Hg impurity at the Σ7 (321)[-111] symmetric tilt grain boundary of face-centered cubic Al, substituting on the most compressed Al site, one solute atom per 1.19 nm² by r2SCAN (remark: this method missed its lab check) -> impurity segregation energy with respect to the substitutional position in bulk Al (negative = attractive) 0.01 eV